{"compound": "Ca2CdSn", "space_group": "Fm-3m", "method": "DFT-LDA", "reflectivity at 589 nm [%]": 54.38, "real refractive index (589 nm)": 2.684, "Im(ñ) at 589 nm": 3.156, "real refractive index (193 nm)": 0.815, "Im(ñ) at 193 nm": 1.465}
{"compound": "Zr2WSi2", "space_group": "P4/mbm", "method": "TM", "reflectivity at 589 nm [%]": 52.30, "real refractive index (589 nm)": 3.594, "Im(ñ) at 589 nm": 3.006, "real refractive index (193 nm)": 2.352, "Im(ñ) at 193 nm": 2.359}
{"compound": "Al4GaN4As", "space_group": "I-4m2", "system": "+3% uniaxial strain along [001]", "method": "MVS", "remark": "doubtful", "reflectivity at 589 nm [%]": 5.085, "real refractive index (589 nm)": 1.541}
{"compound": "CsGaSe2", "space_group": "Immm", "system": "at 8 GPa", "method": "HSE06+BSE", "reflectivity at 589 nm [%]": 18.96, "real refractive index (589 nm)": 2.543}
{"compound": "Si5C3", "space_group": "P-4m2", "method": "GGA-PBEsol", "reflectivity at 589 nm [%]": 23.51, "real refractive index (589 nm)": 2.430, "Im(ñ) at 589 nm": 0.971, "real refractive index (193 nm)": 1.610, "Im(ñ) at 193 nm": 2.614}
{"compound": "Y2ZnSnO6", "space_group": "C2/m", "method": "HSE06+BSE", "reflectivity at 589 nm [%]": 12.45, "real refractive index (589 nm)": 2.091}
{"compound": "AcAgSeO6", "space_group": "P312", "method": "r²SCAN", "reflectivity at 589 nm [%]": 29.18, "real refractive index (589 nm)": 1.494, "Im(ñ) at 589 nm": 1.489, "real refractive index (193 nm)": 1.960, "Im(ñ) at 193 nm": 0.279}
{"compound": "Ba2AlPbS6", "space_group": "P4/mmm", "method": "GGA-PBEsol", "reflectivity at 589 nm [%]": 17.41, "real refractive index (589 nm)": 2.200, "Im(ñ) at 589 nm": 0.644, "real refractive index (193 nm)": 1.612, "Im(ñ) at 193 nm": 1.784}
{"compound": "NaCu2AsSe4", "space_group": "P-42m", "method": "r²SCAN", "reflectivity at 589 nm [%]": 35.06, "real refractive index (589 nm)": 2.215, "Im(ñ) at 589 nm": 1.819, "real refractive index (193 nm)": 1.714, "Im(ñ) at 193 nm": 1.579}
{"compound": "TaNbNi", "space_group": "P4/nmm", "method": "r²SCAN", "reflectivity at 589 nm [%]": 60.30, "real refractive index (589 nm)": 3.606, "Im(ñ) at 589 nm": 3.888, "real refractive index (193 nm)": 1.311, "Im(ñ) at 193 nm": 2.915}
{"compound": "1T-TiSe2", "method": "rev-vdW-DF2", "reflectivity at 589 nm [%]": 29.62, "real refractive index (589 nm)": 2.341, "Im(ñ) at 589 nm": 1.464, "real refractive index (193 nm)": 0.958, "Im(ñ) at 193 nm": 1.482, "measured": "refractive index 5.92"}
{"compound": "Ta8SeS3", "space_group": "I4mm", "system": "at 12 GPa", "method": "r2SCAN+rVV10", "remark": "doubtful: the k-mesh, or the interpolation on it, may be too coarse", "reflectivity at 589 nm [%]": 54.06, "real refractive index (589 nm)": 3.153, "Im(ñ) at 589 nm": 3.195}
{"compound": "InNbP2O8", "space_group": "C2/m", "system": "at 3 GPa", "method": "HSE", "reflectivity at 589 nm [%]": 9.926, "real refractive index (589 nm)": 1.920, "Im(ñ) at 589 nm": 0.000, "real refractive index (193 nm)": 2.007, "Im(ñ) at 193 nm": 1.037}
{"compound": "Pt2Si3", "space_group": "P63/mmc", "system": "+1% uniaxial strain along [11-20]", "method": "LAK", "reflectivity at 589 nm [%]": 43.82, "real refractive index (589 nm)": 2.625, "Im(ñ) at 589 nm": 2.356, "real refractive index (193 nm)": 1.991, "Im(ñ) at 193 nm": 1.819}
{"compound": "CaGaNO", "space_group": "Pca21", "method": "GGA-PBEsol", "remark": "doubtful", "reflectivity at 589 nm [%]": 16.37, "Im(ñ) at 589 nm": 0.086}
{"compound": "TiW2S2Se4", "space_group": "P3m1", "method": "MS2", "reflectivity at 589 nm [%]": 35.34, "real refractive index (589 nm)": 3.816, "Im(ñ) at 589 nm": 0.642, "real refractive index (193 nm)": 1.651, "Im(ñ) at 193 nm": 2.185}
{"compound": "Hf6Ga2Si", "space_group": "P4/mmm", "method": "GGA-PBEsol", "reflectivity at 589 nm [%]": 56.38, "real refractive index (589 nm)": 3.609, "Im(ñ) at 589 nm": 3.442, "real refractive index (193 nm)": 1.301, "Im(ñ) at 193 nm": 2.317}
{"compound": "BaLaTi2N5", "space_group": "P4/mmm", "system": "+1.5% uniaxial strain along [001]", "method": "LAK", "reflectivity at 589 nm [%]": 19.33, "real refractive index (589 nm)": 2.409, "Im(ñ) at 589 nm": 0.569, "real refractive index (193 nm)": 1.988, "Im(ñ) at 193 nm": 1.319}
{"compound": "TiAsSe4", "space_group": "P2/m", "method": "rev-vdW-DF2", "reflectivity at 589 nm [%]": 38.32, "real refractive index (589 nm)": 2.888, "Im(ñ) at 589 nm": 1.901, "real refractive index (193 nm)": 0.532, "Im(ñ) at 193 nm": 1.557}
{"compound": "As2S3", "space_group": "P21/m", "system": "on the lattice of Sb2S3", "method": "SOGGA11", "reflectivity at 589 nm [%]": 54.88, "real refractive index (589 nm)": 3.147, "Im(ñ) at 589 nm": 3.271, "real refractive index (193 nm)": 1.250, "Im(ñ) at 193 nm": 1.547, "measured": "unstrained As2S3 (amorphous): refractive index 2.521 (at 800 nm)"}
{"compound": "In3GaP3Sb", "space_group": "Cm", "method": "HLE17", "reflectivity at 589 nm [%]": 35.92, "real refractive index (589 nm)": 3.841, "Im(ñ) at 589 nm": 0.736, "real refractive index (193 nm)": 1.305, "Im(ñ) at 193 nm": 2.376}
{"compound": "HfAg", "space_group": "P4/nmm", "system": "+1.5% shear strain between [100] and [001]", "method": "r²SCAN", "reflectivity at 589 nm [%]": 55.17, "real refractive index (589 nm)": 3.826, "Im(ñ) at 589 nm": 3.293, "real refractive index (193 nm)": 1.775, "Im(ñ) at 193 nm": 1.785}
{"compound": "CaNiF6", "space_group": "R-3", "system": "+3.6% biaxial strain in the (11-20) plane", "method": "GGA-PBEsol", "remark": "doubtful: two programs disagree under PBEsol", "reflectivity at 589 nm [%]": 11.26, "real refractive index (589 nm)": 2.003}
{"compound": "ScB3N4", "space_group": "Amm2", "system": "Ima2 order", "method": "GGA-PBEsol", "reflectivity at 589 nm [%]": 23.15, "real refractive index (589 nm)": 2.849, "Im(ñ) at 589 nm": 0.125, "real refractive index (193 nm)": 2.502}
{"compound": "AuZn2Ag", "space_group": "P4/mmm", "method": "GGA-PBEsol", "reflectivity at 589 nm [%]": 65.73, "real refractive index (589 nm)": 1.386, "Im(ñ) at 589 nm": 3.238, "real refractive index (193 nm)": 1.162, "Im(ñ) at 193 nm": 1.319}
{"compound": "CdIn2HfO6", "space_group": "P-6m2", "method": "GGA-PBEsol", "reflectivity at 589 nm [%]": 14.77, "real refractive index (589 nm)": 2.205, "Im(ñ) at 589 nm": 0.275, "real refractive index (193 nm)": 2.163, "Im(ñ) at 193 nm": 0.879}
{"compound": "CrB-type NbB", "space_group": "Cmcm", "system": "+3% biaxial strain in the (010) plane", "method": "LAK", "reflectivity at 589 nm [%]": 52.56, "real refractive index (589 nm)": 3.121, "Im(ñ) at 589 nm": 3.055, "real refractive index (193 nm)": 1.931, "Im(ñ) at 193 nm": 2.171}
{"compound": "SnSiAs2", "space_group": "I-42d", "method": "r²SCAN", "reflectivity at 589 nm [%]": 53.63, "real refractive index (589 nm)": 3.976, "Im(ñ) at 589 nm": 3.089, "real refractive index (193 nm)": 0.965, "Im(ñ) at 193 nm": 2.249}
{"compound": "PtSbS", "space_group": "P213", "system": "at 4 GPa", "method": "r²SCAN", "reflectivity at 589 nm [%]": 35.19, "real refractive index (589 nm)": 3.261, "Im(ñ) at 589 nm": 1.403, "real refractive index (193 nm)": 1.905, "Im(ñ) at 193 nm": 2.125}
{"compound": "Zr2GeBiTe2", "space_group": "P-4m2", "method": "r2SCAN+D3(BJ)", "reflectivity at 589 nm [%]": 48.80, "real refractive index (589 nm)": 3.921, "Im(ñ) at 589 nm": 2.533, "real refractive index (193 nm)": 1.137, "Im(ñ) at 193 nm": 2.343}
{"compound": "B2 MnRh", "method": "GGA-PBEsol", "remark": "doubtful: two programs disagree under PBEsol", "reflectivity at 589 nm [%]": 56.01, "real refractive index (589 nm)": 2.861, "Im(ñ) at 589 nm": 3.332, "Im(ñ) at 193 nm": 1.919}
{"compound": "Sc5GeS4", "space_group": "I4/m", "method": "r²SCAN", "reflectivity at 589 nm [%]": 29.43, "real refractive index (589 nm)": 2.384, "Im(ñ) at 589 nm": 1.436, "real refractive index (193 nm)": 2.054, "Im(ñ) at 193 nm": 1.666}